Cs2YbBrCl3 (Cmmm, no. 65) was studied in HSE, where its cell volume per atom equals 37 Å3/atom.